First-principles data

Within PBE, YAuCu4 [F-43m] (+3% biaxial strain in the (001) plane) is found to have a density of states within about 0.2 eV of the Fermi energy of 0.531 states/eV per atom, a strain-induced change in total energy of 10.65 meV per atom and an average in-plane normal stress (+ tensile, − compressive) of 3.987 GPa.
CoAgSi2 [Pmc21] (-3% biaxial strain in the (100) plane) was studied in LDA, where its density of states within about 0.2 eV of the Fermi energy equals 0.349 states/eV per atom.
Within LDA, zirconium titanium niobium nitride (ZrTiNbN3) [I4mm, tetragonal] (+0.5% biaxial strain in the (001) plane) is found to have a density of states within about 0.2 eV of the Fermi energy of 0.440 states/eV per atom.
Ga3As2N5 [I-4m2, tetragonal] was studied in TPSS, where its density of states within about 0.2 eV of the Fermi energy equals 0.322 states/eV per atom.
Within revTPSS, the Nb-Ag-Cu compound Nb2AgCu [P4mm, tetragonal] is found to have a density of states within about 0.2 eV of the Fermi energy of 0.853 states/eV per atom and an avg. Fermi velocity v_F of 3.568 10⁵ m/s.
Within PBEsol, the Mo-Ir-Pt-Ag compound Mo4IrPt2Ag [Pmm2, orthorhombic] (+1.5% biaxial strain in the (001) plane) is found to have a density of states within about 0.2 eV of the Fermi energy of 0.752 states/eV per atom.
Within LDA, ZrHfGeN [R3m, rhombohedral] (-1.5% uniaxial strain along [0001]) is found to have a density of states within about 0.2 eV of the Fermi energy of 0.443 states/eV per atom and an avg. Fermi velocity v_F of 5.755 10⁵ m/s.
layered perovskite Sr2RuO4 (-4.5% biaxial strain in the (001) plane) was studied in PW91, where its density of states within about 0.2 eV of the Fermi energy equals 0.341 states/eV per atom.
Ti2AgCu [P4mm] (+2.25% shear strain between [001] and [100]) was studied in LDA, where its density of states within about 0.2 eV of the Fermi energy equals 0.562 states/eV per atom, its avg. Fermi velocity v_F equals 3.869 10⁵ m/s, its strain-induced change in total energy equals 2.292 meV per atom and its shear stress component equals 2.189 GPa.
titanium vanadium oxide (TiVO4) [I-4m2, tetragonal] (-2.4% biaxial strain in the (110) plane) was studied in PBEsol, where its density of states within about 0.2 eV of the Fermi energy equals 0.492 states/eV per atom, its spin polarization around the Fermi energy equals 86.06 %, its largest single-site spin moment (m_max) equals 0.674 Bohr magnetons, its strain-induced change in total energy equals 8.305 meV per atom and its average in-plane normal stress (+ tensile, − compressive) equals -5.183 GPa.
Within r2SCAN+D3(BJ), ZnSiN2 [P-6m2] is found to have a density of states within about 0.2 eV of the Fermi energy of 0.256 states/eV per atom and an avg. Fermi velocity v_F of 5.111 10⁵ m/s.
Within PBEsol, the Sr-Sn compound SrSn3 [Pm-3m, cubic] (on the lattice of SrPb3) (remark: doubtful) is found to have a density of states within about 0.2 eV of the Fermi energy of 0.384 states/eV per atom and an avg. Fermi velocity v_F of 4.626 10⁵ m/s.
Within LDA, CoPt2Ni [P3m1] is found to have a density of states within about 0.2 eV of the Fermi energy of 1.226 states/eV per atom, an avg. Fermi velocity v_F of 3.087 10⁵ m/s, a spin polarization around the Fermi energy of -65.59 % and a largest single-site spin moment (m_max) of 1.915 Bohr magnetons.
Within PBEsol, erbium manganese aluminum arsenide (ErMn2AlAs) [I4mm, tetragonal] is found to have a density of states within about 0.2 eV of the Fermi energy of 3.610 states/eV per atom, a spin polarization around the Fermi energy of -86.10 % and a largest single-site spin moment (m_max) of 2.432 Bohr magnetons.
barium niobium tin oxide (Ba2NbSnO6) [P4/mmm, tetragonal] was studied in PBE (remark: doubtful), where its density of states within about 0.2 eV of the Fermi energy equals 0.121 states/eV per atom.
Si4C3Ge [Pmm2, orthorhombic] (at 4 GPa) was studied in GFN1-xTB (tight binding), where its density of states within about 0.2 eV of the Fermi energy equals 0.141 states/eV per atom.
Within PBEsol, strontium hafnium ruthenium oxide (Sr2HfRuO6) [C2/m, monoclinic] (+0.5% biaxial strain in the (100) plane) is found to have a density of states within about 0.2 eV of the Fermi energy of 0.270 states/eV per atom, a spin polarization around the Fermi energy of -93.48 %, a largest single-site spin moment (m_max) of 1.382 Bohr magnetons, a strain-induced change in total energy of 0.705 meV per atom and an average in-plane normal stress (+ tensile, − compressive) of 2.074 GPa.
rock-salt SiC [Fm-3m, cubic] (+1.2% uniaxial strain along [111]) was studied in PBEsol, where its density of states within about 0.2 eV of the Fermi energy equals 0.155 states/eV per atom, its avg. Fermi velocity v_F equals 5.142 10⁵ m/s, its strain-induced change in total energy equals 2.694 meV per atom and its applied uniaxial stress (σ > 0 for tension) equals 8.077 GPa.
Within PBEsol, BaRhAgAs2 [I-4m2] is found to have a density of states within about 0.2 eV of the Fermi energy of 0.668 states/eV per atom.
Within MS2, gold bismuth telluride (AuBiTe2) [P3m1, trigonal] is found to have a density of states within about 0.2 eV of the Fermi energy of 0.268 states/eV per atom and an avg. Fermi velocity v_F of 4.157 10⁵ m/s.
Within PBEsol, Pb2HfNbO6 [P4/mmm] (+1.5% biaxial strain in the (100) plane) (remark: doubtful) is found to have a density of states within about 0.2 eV of the Fermi energy of 0.343 states/eV per atom.
lanthanum cobalt copper antimonide (La2CoCuSb4) [P-4m2, tetragonal] (-0.75% biaxial strain in the (001) plane) was studied in PBEsol, where its density of states within about 0.2 eV of the Fermi energy equals 0.702 states/eV per atom, its spin polarization around the Fermi energy equals -30.53 %, its strain-induced change in total energy equals 1.031 meV per atom and its average in-plane normal stress (+ tensile, − compressive) equals -0.952 GPa.
Within r2SCAN, WTi3Si2Ge2 [Pm] (-1.2% biaxial strain in the (001) plane) (remark: doubtful: the average over energy may be far from the value at the Fermi level itself, and can even change the other way) is found to have a density of states within about 0.2 eV of the Fermi energy of 0.440 states/eV per atom.
orthorhombic NiSi [Pnma, orthorhombic] (+1% biaxial strain in the (001) plane) was studied in PBE, where its density of states within about 0.2 eV of the Fermi energy equals 0.258 states/eV per atom, its strain-induced change in total energy equals 2.335 meV per atom and its average in-plane normal stress (+ tensile, − compressive) equals 2.968 GPa.
the Au-Co-Sn compound Au2CoSn [Fm-3m, cubic] was studied in PBEsol, where its density of states within about 0.2 eV of the Fermi energy equals 1.256 states/eV per atom, its avg. Fermi velocity v_F equals 2.432 10⁵ m/s, its spin polarization around the Fermi energy equals -66.60 % and its largest single-site spin moment (m_max) equals 1.475 Bohr magnetons.
Within PBEsol, SbCoO3 [P4mm, tetragonal] (at 6 GPa) (remark: doubtful) is found to have a density of states within about 0.2 eV of the Fermi energy of 0.471 states/eV per atom.
Within PBEsol+SOC, palladium platinum nickel silicide (PdPt2NiSi4) [Pm, monoclinic] (at 8 GPa) is found to have a density of states within about 0.2 eV of the Fermi energy of 0.271 states/eV per atom.
gallium germanide (Ga4Ge3) [C2/m, monoclinic] (on the lattice of Sn4Ge3) was studied in LAK, where its density of states within about 0.2 eV of the Fermi energy equals 0.455 states/eV per atom.
Within PBEsol, the Mn-Fe-Co compound MnFeCo2 [P2/m, monoclinic] (+2.4% biaxial strain in the (010) plane, other dimensions held) (remark: doubtful) is found to have a density of states within about 0.2 eV of the Fermi energy of 1.096 states/eV per atom and a strain-induced change in total energy of 15.23 meV per atom.
Within PBEsol, AlB2-type TaB2 (+0.75% biaxial strain in the (0001) plane) is found to have a density of states within about 0.2 eV of the Fermi energy of 0.322 states/eV per atom, an avg. Fermi velocity v_F of 8.848 10⁵ m/s, a strain-induced change in total energy of 1.728 meV per atom and an average in-plane normal stress (+ tensile, − compressive) of 4.012 GPa.
Mg2CuGeO4 [Cm, monoclinic] (-1.5% uniaxial strain along [001]) was studied in LDA, where its density of states within about 0.2 eV of the Fermi energy equals 0.308 states/eV per atom.
ordered WGe0.5Si1.5 [Amm2, orthorhombic] (-0.75% biaxial strain in the (001) plane) was studied in LDA (remark: doubtful), where its density of states within about 0.2 eV of the Fermi energy equals 0.126 states/eV per atom.